[r2SCAN ΔSCF on r2SCAN+rVV10 geometries] bare Pt(111) slab, Si atom (in C6H14NSi; bonded to N, and to 3 Pt of the surface) of reacted SiH3(NiPr2) (split into C6H14NSi (on Pt) and 3 × H (on Pt)), coverage 0.94 per nm² (remark: not checked against measurements; other products may be lower): ΔBE(Si 2p3/2) vs. Si bonded to 3 H and N in SiH3(NiPr2)(g) (adsorbate-free surface work function added) = -0.89 eV, initial-state part of the Si 2p3/2 shift (relative to Si bonded to 3 H and N in gaseous SiH3(NiPr2), after adding the adsorbate-free surface's work function) = 2.35 eV, final-state (screening) part of the Si 2p3/2 shift (relative to Si bonded to 3 H and N in gaseous SiH3(NiPr2), after adding the adsorbate-free surface's work function) = -3.24 eV
[r²SCAN] O-doped InAlP2 (P4̅m2), 3.12% O_P, 6.8×10²⁰ cm⁻³, ordered alloy, periodic array of neutral dopants, at the undoped r2SCAN lattice, no spin-orbit coupling (remark: not checked against measurements): calculated average minority-spin in-gap impurity band energy relative to the VBM = 1.18 eV, calculated minimum energy E_min of the impurity-derived minority-spin gap states (vs. VBM) = 1.04 eV, calculated height of the minority-spin in-gap dopant band top above the VB edge = 1.23 eV, occupancy of the minority-spin in-gap impurity band = 0.0 %, O contribution to the minority-spin impurity band in the band gap = 11 %, combined contribution of the sites adjacent to the O dopant to the spin-minority defect band in the gap = 43 %
[LAK on r2SCAN geometries] amorphous In-Ga-O with In:Ga = 1:5, O atom (bonded to 3 Ga; 3.63 Å from the defect) at an O vacancy holding one H (charge -1; as H on metal; the missing O was bonded to 1 In and 2 Ga; nearest metals Ga at 1.8 Å, In at 2.1 Å, Ga at 2.1 Å, Ga at 3.4 Å and Ga at 3.6 Å) (remark: such values missed their lab check; a learned potential made the glass; metals trap two of the electrons, and in HSE06 such forms are almost never as stable as charge +1): ¹⁷O quadrupolar coupling constant C_Q = 5.17 MHz
[r²SCAN] amorphous InGaZnO4, O atom (bonded to 1 In and 1 Ga; to 2 In and 1 Ga without the defect; 1.67 Å from the defect) at interstitial H (charge +1; as a hydroxyl; nearest metals Ga at 2.5 Å, Ga at 2.5 Å, In at 2.8 Å, In at 2.8 Å and Ga at 3.2 Å) (remark: such values missed their lab check; a learned potential made the glass; includes a lasting rearrangement of the glass; the sign means little, as η is near 1): ¹⁷O quadrupolar coupling constant C_Q = 5.34 MHz, EFG asymmetry parameter η = 0.94
[LAK on r2SCAN geometries] amorphous In-Ga-Zn oxide (In:Ga:Zn = 1:3:6), Ga atom (bonded to 4 O; 3.46 Å from the defect) at an O vacancy (charge +2; the missing O was bonded to 1 Ga and 3 Zn; nearest metals Ga at 2.0 Å, Zn at 2.1 Å, Zn at 2.7 Å, Zn at 2.8 Å and Ga at 3.4 Å) (remark: such values missed their lab check; a learned potential made the glass): gallium-71 quadrupolar coupling C_Q = 18.8 MHz
[r2SCAN+rVV10//rev-vdW-DF2] reaction Ti(N(CH3)2)2(NH)Cl2* + H* → Ti(N(CH3)2)2(NH)Cl* + HCl* on N/Ti-terminated TiN(100) (remark: the same calculation in rev-vdW-DF2 missed its lab check; the path's real top is probably higher; only an estimate, as no saddle converged; a reactant or product has no intact minimum): transition-state energy relative to the separately adsorbed reactants = 2.41 eV
[PBEsol at r2SCAN's lattice] cubic O3Y2, O self-interstitial, charge +2, C1 symmetry, local vibrational mode: the 2nd highest of 2, an asymmetric O-O-O stretch (remark: its lab check passed, but had no case like this): harmonic vibrational frequency = 627 cm^-1
[optB88-vdW//rev-vdW-DF2] the reaction AlF* + H* → Al* + HF* on Al-terminated Ni2Al3(10-11) (remark: the same calculation in rev-vdW-DF2 missed its lab check; a lower path, on which other bonds change too, may exist): transition-state energy relative to the separately adsorbed reactants = 2.70 eV